First-principles data

Ce₂Fe₃CoP₄ (space group C222) by PBEsol+SOC (remark: doubtful: the cell and its end members may not have kept one structure) → E_mix (ref. CeFe₂P₂ and CeCo₂P₂, both I4/mmm) 7.133 meV/atom